Computed values

## Al₂Cu₃O₆Y (C2/m, no. 12)
DFT-HSE06 results
formation energy: -2.26 eV per atom

## BiNa₃Se₄ (Cmmm, no. 65)
PET-OMAD-S (machine-learned potential) results
bulk modulus: 29 GPa

## NiRu₂ (P3̄m1, no. 164), constrained to the NiCu₂ lattice
DFT-HSE06 results
theoretical band gap: 0.00 eV

## Mg2Sc2Ni (Fmmm)
BLYP results
theoretical band gap: 0.00 eV

## ClFO₆S₂Sc₂ (Pm, no. 6)
DFT-HSE06 results
theoretical band gap: 5.26 eV

## Ga₃Ni₂V (P4/mmm, no. 123)
SG4 results
density of states within about 0.4 eV of the Fermi level: 0.523 states/eV per atom

## Ag2HgSnSTe3 (Cm)
DFT-PBEsol results
bulk modulus: 46 GPa

## SnSiO4 (Cmmm)
WC results
theoretical band gap: 2.18 eV

## Ru₃SiZr₂ (R3̄m, no. 166)
DFT-r2SCAN results
density: 8.911 g/cm³
mean distance to the nearest neighbour: 2.576 Å
lattice constant a: 5.386 Å
lattice constant c: 11.43 Å
mean distance from the Ru site to its 12 nearest neighbours: 2.799 Å

## WTi2C3 (Cm), on the lattice of WMo2C3
DFT-PBEsol results
remark: doubtful
phonon-limited resistivity at 300 K: 156.3 μΩ cm

## Sn2PbSi (I-42d), +2% uniaxial strain along [110]
OFR2 results
density of states within about 0.2 eV of the Fermi level: 0.071 states/eV per atom

## HfTi2SnC4 (P3m1)
DFT-PBEsol results
bulk modulus: 154 GPa

## Ba2HfZrP4 (P2/m)
DFT-HSE06 results
volume: 24.6 Å³ per atom

## Fe₃Mn (Pm3̄m, no. 221)
DFT-r2SCAN results
remark: doubtful
bulk modulus: 316 GPa

## CsInS2 (R-3m)
MACE-MPA-0 (machine-learned potential) results
elastic constant C44: 19.28 GPa
Poisson's ratio (Hill average): 0.303
longitudinal speed of sound in a polycrystal: 3.870 km/s
transverse speed of sound in a polycrystal: 2.056 km/s
elastic Debye temperature: 226.0 K

## Rb2NaInI4 (P2/m)
vdW-DF2 results
formation energy: -1.52 eV per atom

## CoRu₅Ta₂ (I4/mmm, no. 139)
MACE-MPA-0 (machine-learned potential) results
remark: without LO-TO splitting
highest zone-center phonon: 230 cm⁻¹

## VW3 (Immm)
DFT-HSE06 results
density of states within about 0.2 eV of the Fermi level: 0.328 states/eV per atom
mean Fermi velocity: 8.087 10⁵ m/s

## Lu₂MgO₆Si (R3̄, no. 148)
WC results
formation energy: -3.34 eV per atom

## AlNiCu (P4mm)
DFT-r2SCAN results
formation energy: -0.23 eV per atom

## MgTe₆Zn₅ (P3m1, no. 156), -1.6% equibiaxial strain in (101̄0)
TPSSh results
theoretical band gap: 2.12 eV

## Ge2C (I41/amd)
DFT-PBEsol results
density of states within about 0.2 eV of the Fermi level: 0.183 states/eV per atom

## Cu₂Ga₂LaY (P3̄m1, no. 164)
vdW-DF2 results
volume: 22.6 Å³ per atom

## Au₃Ta (Pmmm, no. 47)
DFT-r2SCAN results
density: 18.35 g/cm³
mean distance to the nearest neighbour: 2.859 Å
lattice constant a: 2.922 Å
lattice constant b: 3.876 Å
lattice constant c: 6.168 Å
shortest distance from Au to another atom: 2.842 Å